According to PBEsol, rock-salt strontium sulfide(0 0 1) in Fm-3m (17.9 Å film) has an ionization potential (IP) of 4.59 eV.